First-principles data

harmonic transition-state theory on optB88-vdW//rev-vdW-DF2 gives the reaction CH3N* → CH2N* + H* on Cu(111) (remark: the same calculation in rev-vdW-DF2 missed its lab check on barriers) a log10 k$_{fwd}$ (s⁻¹) at 200 °C of 2.0, a log10 k$_{fwd}$ (s⁻¹) at 300 °C of 3.9, a log10 k$_{fwd}$ (s⁻¹) at 400 °C of 5.2 and a log10 of the reverse rate coefficient in s⁻¹ per surface site at 300 °C, for unit coverages of the reacting species of 5.4.
harmonic transition-state theory on RPBE//rev-vdW-DF2 gives the CHCHCCH* fragmentation step giving CHCHC* + CH* on an Rh(211) slab a log10 k$_{fwd}$ (s⁻¹) at 200 °C of 6.8, a log10 k$_{fwd}$ (s⁻¹) at 300 °C of 7.8, a log10 k$_{fwd}$ (s⁻¹) at 400 °C of 8.6 and a log10 of the reverse rate coefficient in s⁻¹ per surface site at 300 °C, for unit coverages of the reacting species of 2.1.
harmonic transition-state theory on optB88-vdW//rev-vdW-DF2 gives Al(C$_2$H$_5$)Cl$_2$(ads) → Al(C$_2$H$_5$)Cl(ads) + Cl(ads) on Al-terminated Al$_3$Ti(110) (remark: the same calculation in rev-vdW-DF2 missed its lab check on barriers) a log10 k$_{fwd}$ (s⁻¹) at 200 °C of 10.6, a log10 k$_{fwd}$ (s⁻¹) at 300 °C of 11.0, a log10 k$_{fwd}$ (s⁻¹) at 400 °C of 11.3, a log10 of the reverse rate coefficient in s⁻¹ per surface site at 300 °C, for unit coverages of the reacting species of 12.5 and a log10 of the probability of reaction per surface impingement from the gas at 300 °C of 0.0.
harmonic transition-state theory on r2SCAN+rVV10//rev-vdW-DF2 predicts that the reaction PhEt* → cyclo[C(CHCH3)CHCHCHCHCH]* + H* on Mo(110) (PhEt: ethylbenzene) (remark: the same calculation in rev-vdW-DF2 missed its lab check on barriers) has a log10 k$_{fwd}$ (s⁻¹) at 200 °C of 11.9, a log10 k$_{fwd}$ (s⁻¹) at 300 °C of 12.0, a log10 k$_{fwd}$ (s⁻¹) at 400 °C of 12.1, a log10 of the reverse rate coefficient in s⁻¹ per surface site at 300 °C, for unit coverages of the reacting species of 4.3 and a log10 of the probability of reaction per surface impingement from the gas at 300 °C of 0.0.
harmonic transition-state theory on optB88-vdW//rev-vdW-DF2 gives the reaction Mo(Cp)* → Mo(cyclo[CCHCHCHCH])* + H* on Si-terminated hexagonal MoSi2(10-11) (remark: the same calculation in rev-vdW-DF2 missed its lab check on barriers) a log10 k$_{fwd}$ (s⁻¹) at 200 °C of -5.4, a log10 k$_{fwd}$ (s⁻¹) at 300 °C of -2.3, a log10 k$_{fwd}$ (s⁻¹) at 400 °C of -0.1 and a log10 of the reverse rate coefficient in s⁻¹ per surface site at 300 °C, for unit coverages of the reacting species of -1.4.
harmonic transition-state theory on r2SCAN+rVV10//rev-vdW-DF2 gives the reaction Ti(CH3CH(CH3)OH)(CH3CH(CH3)O)2(NH)* → Ti(CH3CH(CH3)O)2(NH)* + CH3CH(CH3)OH* on N/Ti-terminated TiN(100) (remark: the same calculation in rev-vdW-DF2 missed its lab check on barriers) a log10 k$_{fwd}$ (s⁻¹) at 200 °C of 7.1, a log10 k$_{fwd}$ (s⁻¹) at 300 °C of 8.2, a log10 k$_{fwd}$ (s⁻¹) at 400 °C of 8.9 and a log10 of the reverse rate coefficient in s⁻¹ per surface site at 300 °C, for unit coverages of the reacting species of 11.0.
harmonic transition-state theory on r2SCAN+rVV10//rev-vdW-DF2 predicts that the surface dissociation step CH$_3$CH$_2$CH$_2$CH$_2$* + * → CH$_3$CH$_2$CH$_2$CH* + H* on Co/Si-terminated CoSi(100) (remark: the same calculation in rev-vdW-DF2 missed its lab check on barriers; the slab's lower magnetic state isn't used) has a log10 k$_{fwd}$ (s⁻¹) at 200 °C of 7.9, a log10 k$_{fwd}$ (s⁻¹) at 300 °C of 8.8, a log10 k$_{fwd}$ (s⁻¹) at 400 °C of 9.4 and a log10 of the reverse rate coefficient in s⁻¹ per surface site at 300 °C, for unit coverages of the reacting species of 11.6.
harmonic transition-state theory on optB88-vdW//rev-vdW-DF2 predicts that the reaction W((CH3)3CN)(N(CH3)2)* → W((CH3)3CN)* + N(CH3)2* on W(110) (remark: the same calculation in rev-vdW-DF2 missed its lab check on barriers) has a log10 k$_{fwd}$ (s⁻¹) at 200 °C of 0.1, a log10 k$_{fwd}$ (s⁻¹) at 300 °C of 2.4 and a log10 k$_{fwd}$ (s⁻¹) at 400 °C of 4.0.
harmonic transition-state theory on r2SCAN+rVV10//rev-vdW-DF2 gives surface decomposition of SiHBr$_2$* to SiBr$_2$* + H* on the Si termination of tetragonal-phase WSi$_2$(112) (remark: the same calculation in rev-vdW-DF2 missed its lab check on barriers) a log10 k$_{fwd}$ (s⁻¹) at 200 °C of 6.5, a log10 k$_{fwd}$ (s⁻¹) at 300 °C of 7.5, a log10 k$_{fwd}$ (s⁻¹) at 400 °C of 8.2 and a log10 of the reverse rate coefficient in s⁻¹ per surface site at 300 °C, for unit coverages of the reacting species of 3.5.
harmonic transition-state theory on rev-vdW-DF2 predicts that the reaction NO* → N* + O* on Si-terminated C49-TiSi2(021) (axes a < c < b) (remark: this method missed its lab check on barriers; the surface itself rearranges) has a log10 k$_{fwd}$ (s⁻¹) at 200 °C of 12.7, a log10 k$_{fwd}$ (s⁻¹) at 300 °C of 12.8, a log10 k$_{fwd}$ (s⁻¹) at 400 °C of 12.9 and a log10 of the reverse rate coefficient in s⁻¹ per surface site at 300 °C, for unit coverages of the reacting species of -16.5.
harmonic transition-state theory on RPBE//rev-vdW-DF2 predicts that the reaction Ni(Me-amd)* + H* → Ni* + HMe-amd* on Ni/Si-terminated NiSi(111) (HMe-amd: N,N'-dimethylacetamidine, Me-amd: N,N'-dimethylacetamidinate) (remark: the saddle is only one stage's, and another may be higher; DFT didn't follow the whole path) has a log10(k$_f$/s⁻¹) at 200 °C, per site at unit coverages of -3.4, a log10(k$_f$/s⁻¹) at 300 °C, per site at unit coverages of -0.5, a log10(k$_f$/s⁻¹) at 400 °C, per site at unit coverages of 1.5 and a log10 of the reverse rate coefficient in s⁻¹ per surface site at 300 °C, for unit coverages of the reacting species of 7.3.
harmonic transition-state theory on RPBE//rev-vdW-DF2 predicts that CH$_3$CH(ads) → CH$_3$C(ads) + H(ads) on Si-terminated NbSi$_2$(10$\bar{1}$2) has a log10 k$_{fwd}$ (s⁻¹) at 200 °C of 8.2, a log10 k$_{fwd}$ (s⁻¹) at 300 °C of 9.1, a log10 k$_{fwd}$ (s⁻¹) at 400 °C of 9.7 and a log10 of the reverse rate coefficient in s⁻¹ per surface site at 300 °C, for unit coverages of the reacting species of 7.2.
harmonic transition-state theory on r2SCAN+rVV10//rev-vdW-DF2 gives the reaction Al(CH3)2ClI* → Al(CH3)ClI* + CH3* on Al/Sc-terminated Al3Sc(111) (remark: the same calculation in rev-vdW-DF2 missed its lab check on barriers; a lower path, on which other bonds change too, may exist; the saddle is mainly another motion than the bond's breaking) a log10 k$_{fwd}$ (s⁻¹) at 200 °C of 1.0, a log10 k$_{fwd}$ (s⁻¹) at 300 °C of 2.8, a log10 k$_{fwd}$ (s⁻¹) at 400 °C of 4.1 and a log10 of the reverse rate coefficient in s⁻¹ per surface site at 300 °C, for unit coverages of the reacting species of -0.5.
harmonic transition-state theory on r2SCAN+rVV10//rev-vdW-DF2 gives the loss of one H atom from adsorbed IrH(PF$_3$)$_3$ to the Ir(111) surface, leaving Ir(PF$_3$)$_3$* and H* (remark: the same calculation in rev-vdW-DF2 missed its lab check on barriers) a log10 k$_{fwd}$ (s⁻¹) at 200 °C of 12.6, a log10 k$_{fwd}$ (s⁻¹) at 300 °C of 12.7, a log10 k$_{fwd}$ (s⁻¹) at 400 °C of 12.8 and a log10 of the reverse rate coefficient in s⁻¹ per surface site at 300 °C, for unit coverages of the reacting species of 10.2.
harmonic transition-state theory on optB88-vdW//rev-vdW-DF2 predicts that the CH$_3$CH$_2$C(O)CHCHCHCH* + O* → CH$_3$CHC(O)CHCHCHCH* + OH* step on the (111) surface of Ni (remark: the same calculation in rev-vdW-DF2 missed its lab check on barriers; the barrier may be too low, as DFT didn't follow the whole path) has a log10(k$_f$/s⁻¹) at 200 °C, per site at unit coverages of 5.3, a log10(k$_f$/s⁻¹) at 300 °C, per site at unit coverages of 6.6 and a log10(k$_f$/s⁻¹) at 400 °C, per site at unit coverages of 7.5.
harmonic transition-state theory on optB88-vdW//rev-vdW-DF2 gives hydrogen transfer from adsorbed CH$_3$N to the N-terminated ε-TaN(10$\bar{1}$1) surface to form adsorbed CH$_2$N (remark: the same calculation in rev-vdW-DF2 missed its lab check on barriers) a log10 k$_{fwd}$ (s⁻¹) at 200 °C of 5.1, a log10 k$_{fwd}$ (s⁻¹) at 300 °C of 6.5, a log10 k$_{fwd}$ (s⁻¹) at 400 °C of 7.4 and a log10 of the reverse rate coefficient in s⁻¹ per surface site at 300 °C, for unit coverages of the reacting species of 2.8.
harmonic transition-state theory on r2SCAN+rVV10//rev-vdW-DF2 predicts that the surface dissociation step CH$_3$C(CH)OH* + * → CH$_3$C(CH)O* + H* on Al/Rh-terminated RhAl(110) (remark: the same calculation in rev-vdW-DF2 missed its lab check on barriers) has a log10 k$_{fwd}$ (s⁻¹) at 200 °C of 9.4, a log10 k$_{fwd}$ (s⁻¹) at 300 °C of 10.1, a log10 k$_{fwd}$ (s⁻¹) at 400 °C of 10.6 and a log10 of the reverse rate coefficient in s⁻¹ per surface site at 300 °C, for unit coverages of the reacting species of 2.0.
harmonic transition-state theory on r2SCAN+rVV10//rev-vdW-DF2 gives Al(CH$_3$)$_2$ClF(ads) → Al(CH$_3$)$_2$Cl(ads) + F(ads) on Al-terminated Al$_3$Ta(110) (remark: the same calculation in rev-vdW-DF2 missed its lab check on barriers; the barrier may be too low, as DFT didn't follow the whole path) a log10 k$_{fwd}$ (s⁻¹) at 200 °C of 0.4, a log10 k$_{fwd}$ (s⁻¹) at 300 °C of 2.5, a log10 k$_{fwd}$ (s⁻¹) at 400 °C of 4.0 and a log10 of the reverse rate coefficient in s⁻¹ per surface site at 300 °C, for unit coverages of the reacting species of 4.8.
harmonic transition-state theory on RPBE//rev-vdW-DF2 predicts that the reaction MoCp(NH)* + H* → Mo(NH)* + CpH* on Mo/N-terminated β-Mo2N(001) (remark: the saddle is only one stage's, and another may be higher; the barrier may be too low, as DFT didn't follow the whole path; DFT didn't follow the whole path; the saddle is mainly another motion than the bond's breaking) has a log10(k$_f$/s⁻¹) at 200 °C, per site at unit coverages of -16.3, a log10(k$_f$/s⁻¹) at 300 °C, per site at unit coverages of -11.2 and a log10(k$_f$/s⁻¹) at 400 °C, per site at unit coverages of -7.6.
harmonic transition-state theory on optB88-vdW//rev-vdW-DF2 gives the elementary step SiN(C(CH$_3$)(NCH$_3$))(CH$_3$)* → Si* + Me-amd* over Ru(0001) (Me-amd: N,N'-dimethylacetamidinate) (remark: the same calculation in rev-vdW-DF2 missed its lab check on barriers) a log10 k$_{fwd}$ (s⁻¹) at 200 °C of 11.3, a log10 k$_{fwd}$ (s⁻¹) at 300 °C of 11.7, a log10 k$_{fwd}$ (s⁻¹) at 400 °C of 12.1 and a log10 of the reverse rate coefficient in s⁻¹ per surface site at 300 °C, for unit coverages of the reacting species of 8.4.
harmonic transition-state theory on rev-vdW-DF2 gives AlH$_2$(CH$_3$)(ads) → AlH(CH$_3$)(ads) + H(ads) on Al-terminated RuAl(100) (remark: this method missed its lab check on barriers; the saddle has no imaginary mode on a rigid slab) a log10 k$_{fwd}$ (s⁻¹) at 200 °C of 1.4, a log10 k$_{fwd}$ (s⁻¹) at 300 °C of 3.4, a log10 k$_{fwd}$ (s⁻¹) at 400 °C of 4.9, a log10 of the reverse rate coefficient in s⁻¹ per surface site at 300 °C, for unit coverages of the reacting species of 10.0 and a log10 of the probability of reaction per surface impingement from the gas at 300 °C of 0.0.
harmonic transition-state theory on r2SCAN+rVV10//rev-vdW-DF2 predicts that CH$_3$C(CH$_2$)NH$_2$(ads) → CH$_2$C(CH$_2$)NH$_2$(ads) + H(ads) on Si-terminated CoSi$_2$(111) (remark: the same calculation in rev-vdW-DF2 missed its lab check on barriers) has a log10 k$_{fwd}$ (s⁻¹) at 200 °C of 5.5, a log10 k$_{fwd}$ (s⁻¹) at 300 °C of 6.7, a log10 k$_{fwd}$ (s⁻¹) at 400 °C of 7.6, a log10 of the reverse rate coefficient in s⁻¹ per surface site at 300 °C, for unit coverages of the reacting species of 4.6 and a log10 of the probability of reaction per surface impingement from the gas at 300 °C of 0.0.
harmonic transition-state theory on r2SCAN+rVV10//rev-vdW-DF2 predicts that the reaction Ti(CH3)* + H* → Ti* + CH4* on Al-terminated γ-TiAl(110) (remark: the same calculation in rev-vdW-DF2 missed its lab check on barriers; the energy of spin polarization is rev-vdW-DF2's; the saddle is only one stage's, and another may be higher; DFT didn't follow the whole path; the slab's lower magnetic state isn't used) has a log10(k$_f$/s⁻¹) at 200 °C, per site at unit coverages of 4.0, a log10(k$_f$/s⁻¹) at 300 °C, per site at unit coverages of 5.7, a log10(k$_f$/s⁻¹) at 400 °C, per site at unit coverages of 6.9 and a log10 of the reverse rate coefficient in s⁻¹ per surface site at 300 °C, for unit coverages of the reacting species of 10.0.
harmonic transition-state theory on r2SCAN+rVV10//rev-vdW-DF2 predicts that CH$_2$CN(ads) → CHCN(ads) + H(ads) on Si-terminated NiSi$_2$(111) (remark: the same calculation in rev-vdW-DF2 missed its lab check on barriers) has a log10 k$_{fwd}$ (s⁻¹) at 200 °C of 0.8, a log10 k$_{fwd}$ (s⁻¹) at 300 °C of 2.9, a log10 k$_{fwd}$ (s⁻¹) at 400 °C of 4.4 and a log10 of the reverse rate coefficient in s⁻¹ per surface site at 300 °C, for unit coverages of the reacting species of 4.2.